Q: What does r2SCAN+SOC give for neutral antisite Sb on the P sublattice (SbP) (site 2 of 3) in monoclinic Ga₇P₃As₂Sb₂ (Cm) (42-atom simulation cell)?
A: The computed occupied-unoccupied gap is 0.000 eV.

Task: estimate the AM05 result for the (11-20) surface of BaSr2Ca4 (P3m1) (4.0 Å film).
Answer: work function φ 1.21 eV

Task: estimate the r2SCAN+rVV10 result for a freestanding sheet of monoclinic PtSn₂Nb₂S₁₀ (Cm) (2 ML).
Answer: ionisation energy 5.91 eV

Task: estimate the DFT (PBEsol) result for orthorhombic Zr₃TiTa₂Ge₄ (Amm2).
Answer: average volume per atom 17.4 A^3/atom

Q: What does rVV10 give for monoclinic As₃PTe₆ (Cm)?
A: The E_form is 0.05 eV/atom.

Task: estimate the r2SCAN meta-GGA result for the neutral Sn vacancy (VSn) in rhombohedral Pd₅Sn (R32) (24-atom simulation cell).
Answer: mean radial displacement of the defect's first coordination shell (positive outward) -0.032 Å and maximum atomic displacement in the host lattice 0.033 Å

Task: estimate the HSE06 hybrid DFT result for Ir4Zn3Si (I4/mmm).
Answer: DOS near EF (about ±0.4 eV) 0.203 states/eV per atom

Experiment gives MgO (Fm-3m) a = 4.212 Å (fcc, 298 K) and a density of 3.56 g/cm³ (periclase, listed as specific gravity).
Task: estimate the HSE06 hybrid DFT result for rock-salt magnesium oxide.
Answer: length of lattice vector a 4.199 Å, theoretical density 3.616 g/cm³, nearest-neighbor distance averaged over all atoms 2.100 Å and O–neighbour distance averaged over the 6 closest atoms 2.100 Å

Task: estimate the DFT (PBEsol) result for the neutral As vacancy (VAs) in rhombohedral RbK₂Cu₃As₂ (R3̄m) (pure-element reservoirs, 32-atom supercell).
Answer: defect formation enthalpy ΔHf 3.04 eV

Task: estimate the HISS+SOC result for tetragonal TiPtAu (I4mm).
Answer: computed band gap Eg 0.00 eV

Task: estimate the DFT (PBEsol) result for Y substituting for La in La2Ni9Si (Cmmm) (1 in 6).
Answer: length of lattice vector a 5.015 Å, lattice constant b 8.295 Å, length of lattice vector c 7.853 Å, average nearest-neighbor distance at the 18-coordinate dopant site 3.013 Å and atomic volume change ΔΩ/Ω0 -0.827 %

Q: What does r2SCAN meta-GGA give for a (0001)-oriented rhombohedral Sc₄Pt₂Ag surface (R3̄m) (22.2 Å thick film)?
A: The DOS near EF (about ±0.2 eV) is 0.691 states/eV per atom.

Task: estimate the r2SCAN meta-GGA result for neutral antisite In on the Co sublattice (InCo) in trigonal Zr₃Co₂In₃ (P31m) (24-atom simulation cell).
Answer: DOS near EF (about ±0.4 eV) 0.514 states/eV per atom

Q: What does DFT (PBEsol) give for rhombohedral La₃Y₃ScSe₈ (R3̄m)?
A: The DOS near EF (about ±0.4 eV) is 0.502 states/eV per atom.

Task: estimate the EV93 result for a (110)-oriented orthorhombic NbPtSi surface (Pnma) (8.2 Å thick film).
Answer: DOS near EF (about ±0.2 eV) 0.690 states/eV per atom

Task: estimate the SOGGA result for monoclinic In₃AlPAs₃ (Pm).
Answer: computed width of the largest electronic gap close to EF 0.246 eV and computed occupied-unoccupied gap 0.246 eV